Calculated properties

cubic AuSn2(111) in Fm-3m, No. 225, film thickness 11.5 Å | revPBE (remark: doubtful: it includes the strain energy of another functional's geometry) | γ_surf: 0.23 J/m2
tetragonal BaMnAu2(110) in P4/mmm, No. 123, film thickness 4.9 Å | RPBE (remark: doubtful: it includes the strain energy of another functional's geometry) | γ_surf: 0.23 J/m2
W2Ag in Fmmm, (010) surface, 4.4 Å film | DFT (PBE) | γ_surf: 1.82 J/m2
In2PAs in P3m1, (11-20) surface, 4.2 Å film | DFT (PBEsol) | γ_surf: 0.47 J/m2